DFT results

Formula & Symmetry & Case & Functional & Cell volume per atom [Å3/atom] \\
\hline
MgPb$_2$S$_2$Se & Immm, no. 71 & - & GGA-PBEsol & 24 \\
V$_4$Nb & R$\bar{3}$m, no. 166 & pressure: 12 GPa & rev-vdW-DF2 & 13 \\
Ta5Al & Cmmm & - & GGA-PBEsol & 17 \\
Sr4ZnO5 & I4 & - & HSE06 & 16 \\
BaSbAs & Amm2, no. 38 & pressure: 3 GPa & r²SCAN & 31 \\
Na2LaTlI6 & R3 & at 2 GPa & vdW-DF & 41 \\
CaAuMgSi$_2$ & I$\bar{4}$m2, no. 119 & - & HSE06 & 19 \\
BaCa3Ge8 & R32 & -4.5% uniaxial strain along [0001] & HISS & 24 \\
PdPtNi$_2$GeSi & P4mm, no. 99 & - & r2SCAN+rVV10 & 13 \\
ordered NiGa$_{0.5}$Al$_{0.5}$ & Fm$\bar{3}$m, no. 225 & - & LDA & 11 \\
Zr$_6$PtSb$_2$ & P$\bar{6}$2m, no. 189 & - & OFR2 & 22 \\
Cu$_2$TeI$_6$ & R$\bar{3}$, no. 148 & - & optB88-vdW & 37 \\
Pt2Br5ClI2 & Cm & - & HSE06+D3(BJ) & 26 \\
ordered AlP$_{0.4}$Sb$_{0.6}$ & I$\bar{4}$m2, no. 119 & - & r²SCAN & 26 \\
Ti5Ir3 & P4/mmm & - & AM05 & 15 \\
TiSTe & P$\bar{3}$m1, no. 164 & - & r2SCAN+rVV10 & 23 \\